## ordered Sc0.125Al0.875N (space group #8), Nb atom occupying a Sc lattice site, chemically ordered alloy
DD-RSH-CAM results
remark: less sure for a partly filled d or f shell
trap level Et − Ev (2+/+): 3.51 eV
trap depth Ec − Et (2+/+): 2.50 eV
trap level Et − Ev (+/0): 4.27 eV
trap depth Ec − Et (+/0): 1.74 eV
trap level Et − Ev (0/-): 5.68 eV
trap depth Ec − Et (0/-): 0.32 eV